Relaxed structures from a DFT study of MoCl5 adsorbed on hydroxylated wurtzite ZnO(0001), with 5.6 bridging OH per nm²

They can include metastable forms and reference structures, such as a clean host or a free molecule. Learned potentials proposed many of the starting structures, and made any amorphous part.

A slab (Cl5H12MoO54Zn48, net moment 1 μB), relaxed in r2SCAN+rVV10 with the first 54 atoms held:
120
Lattice="11.174 0 0 -5.587 9.677 0 0 0 33" pbc="T T F"
H 0.863 1.576 5
H 6.45 1.576 5
H 0.863 4.802 5
H 6.45 4.801 5
H 0.863 8.027 5
H 6.45 8.027 5
O 0.86 1.577 5.964
O 6.447 1.577 5.964
O 3.672 3.197 5.997
O 9.259 3.197 5.997
O 0.86 4.803 5.964
O 6.447 4.803 5.964
O -1.915 6.423 5.997
O 3.672 6.423 5.997
O 0.86 8.028 5.964
O 6.447 8.029 5.964
O -1.915 9.648 5.997
O 3.672 9.649 5.997
Zn 4.475 1.585 6.592
Zn 10.062 1.585 6.592
Zn 1.898 3.19 6.626
Zn 7.486 3.19 6.626
Zn -1.112 4.81 6.592
Zn 4.475 4.81 6.592
Zn -3.688 6.416 6.626
Zn 1.899 6.416 6.626
Zn -1.112 8.036 6.592
Zn 4.475 8.036 6.592
Zn -3.688 9.642 6.626
Zn 1.898 9.642 6.626
O 4.606 1.587 8.586
O 10.193 1.587 8.586
O 1.752 3.179 8.559
O 7.339 3.179 8.559
O -0.981 4.812 8.586
O 4.606 4.812 8.586
O 1.752 6.405 8.559
O 7.339 6.405 8.559
O -0.981 8.038 8.586
O 4.606 8.038 8.586
O -3.836 9.63 8.559
O 1.752 9.63 8.559
Zn 3.638 3.2 9.166
Zn 9.225 3.2 9.166
Zn -1.949 6.425 9.166
Zn 3.638 6.425 9.166
Zn -1.949 9.651 9.166
Zn 3.638 9.651 9.166
Zn 0.864 1.565 9.272
Zn 6.451 1.565 9.272
Zn 0.864 4.791 9.272
Zn 6.451 4.79 9.272
Zn 0.864 8.016 9.272
Zn 6.451 8.016 9.272
O 3.616 3.227 11.141
O 9.191 3.157 11.147
O -1.986 6.389 11.127
O 3.64 6.45 11.131
O -1.959 9.63 11.135
O 6.429 1.529 11.206
O 0.879 4.811 11.211
O 6.481 4.778 11.207
O 0.819 8.024 11.2
O 6.476 8.016 11.237
O 3.641 9.671 11.163
O 0.864 1.614 11.257
Zn 4.535 1.592 11.728
Zn -1.032 4.786 11.723
Zn 4.592 4.833 11.752
Zn 1.798 6.446 11.831
Zn -1.063 7.988 11.799
Zn 4.575 8.052 11.768
Zn -3.779 9.657 11.843
Zn 10.147 1.599 11.857
Zn 7.349 3.141 11.864
Zn 1.811 3.234 11.924
Zn 7.39 6.373 11.927
Zn 1.789 9.599 11.858
O -0.981 4.688 13.646
O 4.462 1.632 13.674
O 4.665 4.922 13.675
O -1.175 7.908 13.734
O 4.619 8.102 13.743
O 1.834 0.025 13.829
O 7.27 2.973 13.818
O 1.832 6.524 13.773
O 1.781 9.518 13.811
O 10.167 1.625 13.875
O 1.846 3.334 13.939
O 7.356 6.354 13.9
Zn 3.692 6.485 14.307
Zn 6.492 8.029 14.29
Zn 6.289 1.382 14.376
Zn 0.891 1.654 14.416
Zn 9.138 3.226 14.403
Zn 3.785 3.313 14.39
Zn 0.811 4.969 14.383
Zn -1.865 9.622 14.366
Zn 3.632 9.651 14.416
Zn 6.478 4.647 14.624
Zn -1.907 6.207 14.573
Zn 0.653 7.984 14.568
O 5.351 0.006 15.647
O 8.362 4.598 15.709
O -0.073 6.32 15.686
O 5.053 3.773 15.922
O -4.87 8.439 16.235
H 4.258 5.151 16.349
O 3.71 5.989 16.272
H 5.276 0.026 16.607
H -0.009 6.248 16.643
Cl 1.214 1.707 16.695
H 5.24 3.208 16.679
H 8.428 4.522 16.666
Cl 3.571 9.544 16.709
H 3.986 6.587 16.988
Mo -5.185 9.175 17.763
Cl -3.114 8.955 18.716
Cl 5.155 7.286 18.827
Cl -0.487 0.962 19.334

A slab (Cl5H12MoO54Zn48, net moment 1 μB), relaxed in r2SCAN+rVV10 with the first 54 atoms held:
120
Lattice="11.174 0 0 -5.587 9.677 0 0 0 33" pbc="T T F"
H 0.863 1.576 5
H 6.45 1.576 5
H 0.863 4.802 5
H 6.45 4.801 5
H 0.863 8.027 5
H 6.45 8.027 5
O 0.86 1.577 5.964
O 6.447 1.577 5.964
O 3.672 3.197 5.997
O 9.259 3.197 5.997
O 0.86 4.803 5.964
O 6.447 4.803 5.964
O -1.915 6.423 5.997
O 3.672 6.423 5.997
O 0.86 8.028 5.964
O 6.447 8.029 5.964
O -1.915 9.648 5.997
O 3.672 9.649 5.997
Zn 4.475 1.585 6.592
Zn 10.062 1.585 6.592
Zn 1.898 3.19 6.626
Zn 7.486 3.19 6.626
Zn -1.112 4.81 6.592
Zn 4.475 4.81 6.592
Zn -3.688 6.416 6.626
Zn 1.899 6.416 6.626
Zn -1.112 8.036 6.592
Zn 4.475 8.036 6.592
Zn -3.688 9.642 6.626
Zn 1.898 9.642 6.626
O 4.606 1.587 8.586
O 10.193 1.587 8.586
O 1.752 3.179 8.559
O 7.339 3.179 8.559
O -0.981 4.812 8.586
O 4.606 4.812 8.586
O 1.752 6.405 8.559
O 7.339 6.405 8.559
O -0.981 8.038 8.586
O 4.606 8.038 8.586
O -3.836 9.63 8.559
O 1.752 9.63 8.559
Zn 3.638 3.2 9.166
Zn 9.225 3.2 9.166
Zn -1.949 6.425 9.166
Zn 3.638 6.425 9.166
Zn -1.949 9.651 9.166
Zn 3.638 9.651 9.166
Zn 0.864 1.565 9.272
Zn 6.451 1.565 9.272
Zn 0.864 4.791 9.272
Zn 6.451 4.79 9.272
Zn 0.864 8.016 9.272
Zn 6.451 8.016 9.272
O 3.611 3.171 11.115
O 9.211 3.208 11.122
O -2.018 6.449 11.13
O 3.612 6.406 11.142
O -1.976 9.632 11.135
O 3.609 9.662 11.148
O 0.873 1.548 11.205
O 6.476 1.601 11.236
O 0.884 4.791 11.222
O 6.446 4.806 11.216
O 6.437 8.001 11.206
O 0.893 8.034 11.286
Zn 4.557 1.576 11.732
Zn 10.161 1.604 11.746
Zn -1.04 4.843 11.687
Zn -1.047 8.024 11.743
Zn 4.552 4.773 11.755
Zn 4.556 8.032 11.754
Zn 7.399 0.016 11.913
Zn 1.804 3.146 11.882
Zn 7.403 3.237 11.908
Zn 1.816 6.373 11.899
Zn -3.819 9.6 11.885
Zn 7.336 6.412 11.961
O -1.026 4.958 13.604
O 4.575 1.508 13.665
O 10.171 1.667 13.683
O 4.459 4.701 13.676
O -0.996 8.028 13.725
O 4.465 8.043 13.677
O 1.789 3.103 13.833
O -3.818 9.534 13.832
O 7.485 3.289 13.874
O 7.308 6.393 13.92
O 7.374 0.055 14.008
O 1.783 6.356 13.973
Zn 0.855 8.036 14.154
Zn -1.966 9.625 14.31
Zn 9.335 0.036 14.382
Zn 6.368 1.756 14.436
Zn -1.805 3.308 14.35
Zn 0.759 4.663 14.353
Zn 3.728 6.373 14.365
Zn -2.003 6.469 14.4
Zn 0.811 1.448 14.537
Zn 3.695 3.077 14.508
Zn 6.24 4.808 14.621
Zn 6.254 8.009 14.732
O 10.858 0.069 15.697
O 5.502 3.127 15.677
O 5.222 6.358 15.715
O -0.455 3.786 15.834
O -0.915 6.268 16.125
O -1.129 9.675 16.169
H -0.774 5.284 16.284
Cl 2.408 2.056 16.498
H -0.113 3.198 16.516
H 5.423 2.979 16.63
H 10.901 0.042 16.658
H 5.158 6.36 16.675
Cl -3.425 7.989 16.78
H -1.207 6.699 16.944
Mo 3.705 0.127 17.722
Cl 5.05 1.756 18.668
Cl -0.799 8.126 18.867
Cl 1.934 0.414 19.208

A slab (Cl5H12MoO54Zn48, net moment 1 μB), relaxed in r2SCAN+rVV10 with the first 54 atoms held:
120
Lattice="11.174 0 0 -5.587 9.677 0 0 0 33" pbc="T T F"
H 0.863 1.576 5
H 6.45 1.576 5
H 0.863 4.802 5
H 6.45 4.801 5
H 0.863 8.027 5
H 6.45 8.027 5
O 0.86 1.577 5.964
O 6.447 1.577 5.964
O 3.672 3.197 5.997
O 9.259 3.197 5.997
O 0.86 4.803 5.964
O 6.447 4.803 5.964
O -1.915 6.423 5.997
O 3.672 6.423 5.997
O 0.86 8.028 5.964
O 6.447 8.029 5.964
O -1.915 9.648 5.997
O 3.672 9.649 5.997
Zn 4.475 1.585 6.592
Zn 10.062 1.585 6.592
Zn 1.898 3.19 6.626
Zn 7.486 3.19 6.626
Zn -1.112 4.81 6.592
Zn 4.475 4.81 6.592
Zn -3.688 6.416 6.626
Zn 1.899 6.416 6.626
Zn -1.112 8.036 6.592
Zn 4.475 8.036 6.592
Zn -3.688 9.642 6.626
Zn 1.898 9.642 6.626
O 4.606 1.587 8.586
O 10.193 1.587 8.586
O 1.752 3.179 8.559
O 7.339 3.179 8.559
O -0.981 4.812 8.586
O 4.606 4.812 8.586
O 1.752 6.405 8.559
O 7.339 6.405 8.559
O -0.981 8.038 8.586
O 4.606 8.038 8.586
O -3.836 9.63 8.559
O 1.752 9.63 8.559
Zn 3.638 3.2 9.166
Zn 9.225 3.2 9.166
Zn -1.949 6.425 9.166
Zn 3.638 6.425 9.166
Zn -1.949 9.651 9.166
Zn 3.638 9.651 9.166
Zn 0.864 1.565 9.272
Zn 6.451 1.565 9.272
Zn 0.864 4.791 9.272
Zn 6.451 4.79 9.272
Zn 0.864 8.016 9.272
Zn 6.451 8.016 9.272
O 9.202 0.006 11.136
O 3.6 3.169 11.139
O 9.211 3.161 11.126
O 3.598 6.424 11.127
O 0.886 1.594 11.236
O 6.434 1.598 11.206
O 0.905 4.814 11.221
O 6.451 4.82 11.201
O -1.948 6.447 11.151
O 6.451 7.961 11.21
O -1.976 9.618 11.159
O 0.843 8.032 11.251
Zn -1.019 4.795 11.668
Zn 4.551 4.795 11.718
Zn 4.545 8.045 11.697
Zn 4.549 1.569 11.772
Zn 10.172 1.585 11.811
Zn -3.833 9.6 11.82
Zn 1.802 3.212 11.943
Zn 7.374 3.212 11.855
Zn 1.8 6.431 11.911
Zn 7.413 6.372 11.932
Zn -1.038 8.039 11.866
Zn 1.779 9.673 11.858
O -1.001 4.729 13.578
O 4.481 4.788 13.633
O 4.498 8.097 13.628
O 4.541 1.502 13.72
O 7.334 0.058 13.818
O 10.246 1.568 13.787
O 7.383 3.286 13.79
O -3.944 9.479 13.78
O 7.49 6.323 13.911
O 1.823 6.483 13.928
O -1.047 8.072 13.901
O 1.775 3.262 13.959
Zn 9.241 3.191 14.33
Zn 3.746 6.435 14.331
Zn 9.214 0.007 14.365
Zn 6.311 7.849 14.375
Zn 0.839 8.119 14.42
Zn -2.081 9.67 14.374
Zn 0.904 1.534 14.468
Zn 6.357 1.75 14.484
Zn 3.696 3.159 14.482
Zn 0.749 4.885 14.458
Zn -1.805 6.302 14.455
Zn 6.265 4.794 14.602
O 5.375 6.484 15.618
O 5.306 3.287 15.665
O -0.454 5.731 15.862
O 7.526 1.606 16.141
Cl 2.528 1.171 16.245
O -1.453 3.125 16.235
H -1.165 4.007 16.534
H -0.096 6.331 16.526
O 1.138 8.282 16.501
H 5.346 3.225 16.625
H 5.327 6.606 16.572
Cl 4.114 9.409 16.616
H 2.086 8.471 16.668
H 0.707 8.943 17.071
Mo 8.493 2.041 17.503
Cl 7.523 4.037 18.115
Cl -0.861 1.967 18.942
Cl 7.162 0.747 18.966

A slab (Cl5H12MoO54Zn48, net moment 1 μB), relaxed in r2SCAN+rVV10 with the first 54 atoms held:
120
Lattice="11.174 0 0 -5.587 9.677 0 0 0 33" pbc="T T F"
H 0.863 1.576 5
H 6.45 1.576 5
H 0.863 4.802 5
H 6.45 4.801 5
H 0.863 8.027 5
H 6.45 8.027 5
O 0.86 1.577 5.964
O 6.447 1.577 5.964
O 3.672 3.197 5.997
O 9.259 3.197 5.997
O 0.86 4.803 5.964
O 6.447 4.803 5.964
O -1.915 6.423 5.997
O 3.672 6.423 5.997
O 0.86 8.028 5.964
O 6.447 8.029 5.964
O -1.915 9.648 5.997
O 3.672 9.649 5.997
Zn 4.475 1.585 6.592
Zn 10.062 1.585 6.592
Zn 1.898 3.19 6.626
Zn 7.486 3.19 6.626
Zn -1.112 4.81 6.592
Zn 4.475 4.81 6.592
Zn -3.688 6.416 6.626
Zn 1.899 6.416 6.626
Zn -1.112 8.036 6.592
Zn 4.475 8.036 6.592
Zn -3.688 9.642 6.626
Zn 1.898 9.642 6.626
O 4.606 1.587 8.586
O 10.193 1.587 8.586
O 1.752 3.179 8.559
O 7.339 3.179 8.559
O -0.981 4.812 8.586
O 4.606 4.812 8.586
O 1.752 6.405 8.559
O 7.339 6.405 8.559
O -0.981 8.038 8.586
O 4.606 8.038 8.586
O -3.836 9.63 8.559
O 1.752 9.63 8.559
Zn 3.638 3.2 9.166
Zn 9.225 3.2 9.166
Zn -1.949 6.425 9.166
Zn 3.638 6.425 9.166
Zn -1.949 9.651 9.166
Zn 3.638 9.651 9.166
Zn 0.864 1.565 9.272
Zn 6.451 1.565 9.272
Zn 0.864 4.791 9.272
Zn 6.451 4.79 9.272
Zn 0.864 8.016 9.272
Zn 6.451 8.016 9.272
O 3.643 0.004 11.134
O 3.604 3.222 11.146
O 9.244 3.165 11.123
O -1.98 6.397 11.15
O 3.636 6.44 11.146
O 6.41 1.544 11.201
O 0.875 1.571 11.235
O 0.865 4.841 11.21
O 6.483 4.801 11.211
O 0.851 8.055 11.197
O 3.608 9.605 11.166
O 6.466 7.991 11.252
Zn 4.585 4.822 11.728
Zn -1.037 8.033 11.728
Zn 10.137 1.541 11.757
Zn 4.547 1.623 11.824
Zn 7.386 3.14 11.782
Zn -1.025 4.79 11.768
Zn 4.576 8.024 11.841
Zn -3.761 9.616 11.844
Zn 1.77 3.229 11.857
Zn 1.791 6.468 11.851
Zn 1.763 9.645 11.933
Zn 7.396 6.38 11.959
O 10.168 1.479 13.726
O 7.424 3.032 13.693
O -1.006 4.698 13.718
O 4.665 4.864 13.676
O -1.116 8.023 13.651
O 4.456 1.755 13.784
O 1.688 3.296 13.849
O 1.796 6.571 13.796
O 4.632 7.988 13.84
O -3.716 9.622 13.82
O 1.73 9.658 13.885
O 7.423 6.289 13.993
Zn 0.873 1.577 14.242
Zn 9.257 3.094 14.311
Zn 3.742 0.008 14.405
Zn 3.588 3.375 14.378
Zn 6.462 4.585 14.408
Zn -1.818 6.361 14.399
Zn 3.642 6.388 14.369
Zn 3.607 9.594 14.418
Zn 0.817 4.996 14.489
Zn 6.505 8.003 14.479
Zn 6.295 1.588 14.645
Zn 0.659 8.09 14.591
O -0.191 6.398 15.667
O -0.291 9.672 15.704
O 6.28 3.261 15.944
O 0.603 1.18 16.151
Cl 3.075 4.873 16.216
O 8.899 3.286 16.307
H 7.907 3.212 16.41
O -4.467 8.278 16.399
H -0.225 6.33 16.627
H 5.646 3.378 16.66
Cl 3.568 9.453 16.696
H -0.449 9.673 16.654
H 9.326 2.745 16.993
H 6.626 7.493 16.953
Mo 0.438 0.235 17.585
Cl 2.57 0.521 18.407
Cl -0.511 1.892 18.918
Cl 5.445 8.146 19.025

A slab (H12O54Zn48), relaxed in r2SCAN+rVV10 with the first 54 atoms held:
114
Lattice="11.174 0 0 -5.587 9.677 0 0 0 29" pbc="T T F"
H 0.863 1.576 5
H 6.45 1.576 5
H 0.863 4.802 5
H 6.45 4.801 5
H 0.863 8.027 5
H 6.45 8.027 5
O 0.86 1.577 5.964
O 6.447 1.577 5.964
O 3.672 3.197 5.997
O 9.259 3.197 5.997
O 0.86 4.803 5.964
O 6.447 4.803 5.964
O -1.915 6.423 5.997
O 3.672 6.423 5.997
O 0.86 8.028 5.964
O 6.447 8.029 5.964
O -1.915 9.648 5.997
O 3.672 9.649 5.997
Zn 4.475 1.585 6.592
Zn 10.062 1.585 6.592
Zn 1.898 3.19 6.626
Zn 7.486 3.19 6.626
Zn -1.112 4.81 6.592
Zn 4.475 4.81 6.592
Zn -3.688 6.416 6.626
Zn 1.899 6.416 6.626
Zn -1.112 8.036 6.592
Zn 4.475 8.036 6.592
Zn -3.688 9.642 6.626
Zn 1.898 9.642 6.626
O 4.606 1.587 8.586
O 10.193 1.587 8.586
O 1.752 3.179 8.559
O 7.339 3.179 8.559
O -0.981 4.812 8.586
O 4.606 4.812 8.586
O 1.752 6.405 8.559
O 7.339 6.405 8.559
O -0.981 8.038 8.586
O 4.606 8.038 8.586
O -3.836 9.63 8.559
O 1.752 9.63 8.559
Zn 3.638 3.2 9.166
Zn 9.225 3.2 9.166
Zn -1.949 6.425 9.166
Zn 3.638 6.425 9.166
Zn -1.949 9.651 9.166
Zn 3.638 9.651 9.166
Zn 0.864 1.565 9.272
Zn 6.451 1.565 9.272
Zn 0.864 4.791 9.272
Zn 6.451 4.79 9.272
Zn 0.864 8.016 9.272
Zn 6.451 8.016 9.272
O 9.228 0.004 11.138
O 9.167 3.191 11.127
O -2.021 6.415 11.139
O 3.617 6.424 11.113
O -1.928 9.638 11.128
O 6.457 1.511 11.226
O 0.857 1.599 11.245
O 3.576 3.201 11.161
O 0.874 4.763 11.229
O 6.476 4.823 11.221
O 0.853 8.037 11.217
O 6.488 8.034 11.211
Zn 4.554 1.597 11.733
Zn -1.05 4.81 11.697
Zn 4.574 4.811 11.714
Zn 4.58 8.046 11.686
Zn 10.133 1.622 11.812
Zn 7.333 3.165 11.844
Zn 1.78 6.416 11.812
Zn -1.045 7.993 11.775
Zn -3.761 9.655 11.833
Zn 1.844 9.591 11.927
Zn 1.775 3.174 12.007
Zn 7.356 6.436 12.001
O -1.034 4.782 13.624
O 4.611 4.858 13.642
O 4.583 8.008 13.604
O 4.55 1.653 13.693
O -1.084 7.912 13.718
O 1.968 0.033 13.778
O 10.084 1.758 13.769
O 7.215 3.053 13.807
O 1.795 6.436 13.767
O 1.945 9.513 13.924
O 7.276 6.508 14.001
O 1.757 3.185 14.098
Zn 3.669 6.453 14.186
Zn 6.384 1.373 14.336
Zn 9.091 3.303 14.337
Zn -1.782 9.625 14.307
Zn 3.745 3.28 14.397
Zn 0.756 4.896 14.374
Zn 0.742 1.423 14.539
Zn -1.944 6.285 14.547
Zn 6.373 8.227 14.468
Zn 3.87 9.649 14.469
Zn 6.424 4.726 14.58
Zn 0.722 7.956 14.552
O 5.501 9.615 15.592
O 8.334 4.647 15.702
O -0.07 6.306 15.709
O -0.167 9.671 15.651
O 4.975 3.922 15.971
H 4.391 5.385 16.335
O 3.938 6.287 16.255
H 5.35 0.016 16.609
H 4.535 6.969 16.588
H 5.225 3.363 16.713
H 8.432 4.56 16.654
H -0.004 6.237 16.665

A slab (H12O54Zn48), relaxed in r2SCAN+rVV10 with the first 54 atoms held:
114
Lattice="11.174 0 0 -5.587 9.677 0 0 0 29" pbc="T T F"
H 0.863 1.576 5
H 6.45 1.576 5
H 0.863 4.802 5
H 6.45 4.801 5
H 0.863 8.027 5
H 6.45 8.027 5
O 0.86 1.577 5.964
O 6.447 1.577 5.964
O 3.672 3.197 5.997
O 9.259 3.197 5.997
O 0.86 4.803 5.964
O 6.447 4.803 5.964
O -1.915 6.423 5.997
O 3.672 6.423 5.997
O 0.86 8.028 5.964
O 6.447 8.029 5.964
O -1.915 9.648 5.997
O 3.672 9.649 5.997
Zn 4.475 1.585 6.592
Zn 10.062 1.585 6.592
Zn 1.898 3.19 6.626
Zn 7.486 3.19 6.626
Zn -1.112 4.81 6.592
Zn 4.475 4.81 6.592
Zn -3.688 6.416 6.626
Zn 1.899 6.416 6.626
Zn -1.112 8.036 6.592
Zn 4.475 8.036 6.592
Zn -3.688 9.642 6.626
Zn 1.898 9.642 6.626
O 4.606 1.587 8.586
O 10.193 1.587 8.586
O 1.752 3.179 8.559
O 7.339 3.179 8.559
O -0.981 4.812 8.586
O 4.606 4.812 8.586
O 1.752 6.405 8.559
O 7.339 6.405 8.559
O -0.981 8.038 8.586
O 4.606 8.038 8.586
O -3.836 9.63 8.559
O 1.752 9.63 8.559
Zn 3.638 3.2 9.166
Zn 9.225 3.2 9.166
Zn -1.949 6.425 9.166
Zn 3.638 6.425 9.166
Zn -1.949 9.651 9.166
Zn 3.638 9.651 9.166
Zn 0.864 1.565 9.272
Zn 6.451 1.565 9.272
Zn 0.864 4.791 9.272
Zn 6.451 4.79 9.272
Zn 0.864 8.016 9.272
Zn 6.451 8.016 9.272
O 3.59 3.175 11.142
O 9.188 3.208 11.133
O -2.017 6.429 11.128
O 3.624 9.624 11.138
O -1.979 9.657 11.113
O 6.457 1.539 11.235
O 0.884 1.617 11.209
O 0.836 4.782 11.226
O 6.48 4.773 11.23
O 3.601 6.441 11.165
O 0.858 8.046 11.206
O 6.503 8.028 11.226
Zn 4.567 4.781 11.644
Zn 10.155 1.589 11.678
Zn -1.055 8.038 11.726
Zn 4.624 8.054 11.735
Zn 4.548 1.559 11.774
Zn -1.069 4.84 11.769
Zn 1.709 6.415 11.846
Zn 1.805 0.006 11.895
Zn 7.383 3.139 11.906
Zn 1.809 9.614 11.938
Zn 1.784 3.205 11.972
Zn 7.37 6.4 11.974
O 10.129 1.584 13.601
O 4.541 4.83 13.601
O -1.042 8.052 13.633
O 4.524 1.563 13.714
O -1.163 4.901 13.704
O 4.707 7.975 13.723
O 1.806 0.144 13.832
O 1.741 6.421 13.835
O 7.397 3.046 13.918
Zn 3.616 6.448 13.902
O 1.908 9.552 13.919
O 1.81 3.287 13.971
O 7.27 6.318 13.957
Zn 9.312 3.197 14.306
Zn 3.809 9.617 14.342
Zn 3.724 3.21 14.36
Zn 6.339 4.658 14.391
Zn 6.328 1.455 14.513
Zn 0.703 1.649 14.535
Zn -1.956 6.554 14.538
Zn -1.907 9.587 14.505
Zn 0.631 4.849 14.581
Zn 0.698 8.022 14.559
Zn -4.63 8.176 14.597
O 5.491 0.017 15.731
O -0.307 3.174 15.696
O 5.291 3.444 15.72
O -0.126 6.426 15.746
O -2.892 8.076 15.746
O 5.34 9.642 15.717
H -0.427 3.144 16.648
H 10.812 0.008 16.669
H 5.466 0.062 16.69
H 5.184 3.61 16.66
H -0.167 6.444 16.705
H -2.864 8.097 16.706
